Computed values

crystal; functional; result
C on S's site beside a vacancy of S across the layer in free-standing monolayer 2H-WS2; rev-vdW-DF2; favoured charge state q for EF in the middle of the gap 0.00 e
S adatom defect in free-standing monolayer MoS2 (2H phase); HSE; "favoured charge state q for EF in the middle of the gap 0.00 e; only stable charge state q 0.00 e"
C on Se's site in free-standing monolayer 2H-WSe2; HSE; "favoured charge state q for EF in the middle of the gap 0.00 e; largest stable q (signed) 0.00 e; lowest accessible stable charge state q -1 e"
Pt substitutional at the Mo site of freestanding single-layer 2H-MoTe2; r²SCAN+rVV10; favoured charge state q for EF in the middle of the gap 0.00 e